Computed values

According to ωB97X-D3(BJ) (ωB97X-V for some structures), the gas-phase oxidative addition MoCp(CO)(NO) + CH3CH2I → Mo(C2H5)CpI(CO)(NO) has a reaction entropy at 298 K and 1 bar of -190.0 J/(mol K) and a zero-point contribution to the reaction enthalpy of 6.8 kJ/mol. According to r2SCAN-D4//ωB97X-D3(BJ), F atom elimination from OsOF upon gas-phase electron capture to leave the OsO⁻ anion (remark: not checked against measurements) has a thermochemical threshold energy at 0 K of 3.10 eV.